DFT results

- gas–solid reaction 5 TiCl₄(g) + 32 SiHCl₃(g) → Ti₅Si₃(s) + 29 SiCl₄(g) + 16 H₂(g): rev-vdW-DF2 (remark: this method missed its lab check, putting depositions too far uphill) electronic reaction energy ΔEr 3.05 eV, ΔG at 200 °C with each gas at 1 bar 1.30 eV, ΔG at 300 °C with each gas at 1 bar 1.05 eV, ΔG at 400 °C with each gas at 1 bar 0.80 eV
- reaction 2 Ni(PF3)4(g) + 27 [Al(CH3)2Cl]2(g) + 57/2 H2(g) → Ni2Al3(s) + 24 Al(CH3)2F(g) + 27 Al(CH3)Cl2(g) + 33 CH4(g) + 8 PH3(g): rev-vdW-DF2 (remark: this method missed its lab check, putting depositions too far uphill) electronic reaction energy ΔEr -4.97 eV, ΔG at 200 °C with each gas at 1 bar -32.76 eV, ΔG at 300 °C with each gas at 1 bar -38.66 eV, ΔG at 400 °C with each gas at 1 bar -44.37 eV
- reaction HfCpCl3(g) + SiH3CH3(g) → HfSi(s) + 8/7 CpH(g) + 2/7 CH4(g) + 3 HCl(g): RPBE//rev-vdW-DF2 (remark: this method missed its lab check, putting depositions too far uphill) electronic reaction energy ΔEr 4.28 eV, ΔG at 200 °C with each gas at 1 bar 2.80 eV, ΔG at 300 °C with each gas at 1 bar 2.51 eV, ΔG at 400 °C with each gas at 1 bar 2.23 eV
- reaction Al(CH3)3(g) + RuO4(g) → RuAl(s) + 3 CO(g) + 9/2 H2(g) + 1/2 O2(g): optB88-vdW//rev-vdW-DF2 (remark: this method missed its lab check, putting depositions too far uphill) electronic reaction energy ΔEr 1.07 eV, ΔG at 200 °C with each gas at 1 bar -3.31 eV, ΔG at 300 °C with each gas at 1 bar -4.05 eV, ΔG at 400 °C with each gas at 1 bar -4.79 eV